First-principles data

We ran r2SCAN on Ca₂Ag₁₅In₂ (R-3m, no. 166) and found that its ε′(633 nm) is -18 and its ε″(633 nm) is 6.4.
We ran r2SCAN on NiGeAs (Pmn2₁, no. 31) and found that its electron occupation of the 4s subshell per arsenic atom is 1.7, its occupied As 4s band centre relative to EF is -11.22 eV, its electron occupation of the 4p subshell per arsenic atom is 3.5 and its occupied As 4p band centre relative to EF is -3.79 eV.
We ran r2SCAN on Sr₂Al₃O₆F (P-1, no. 2) and found that its E(VB) − E(VB−1) is 0.00 eV.
When KAgPuBr5 (C2/c) is calculated with r2SCAN+rVV10 shifted to the HSE06 gap, the long-wavelength limit of the optical refractive index n∞ is 1.77, the electronic part of the relative permittivity (εel) is 3.15, the index of refraction n for 589 nm light is 1.81, the long-wavelength refractive-index anisotropy is 0.013, the double refraction for 589 nm light is 0.012 and the V-number is 31.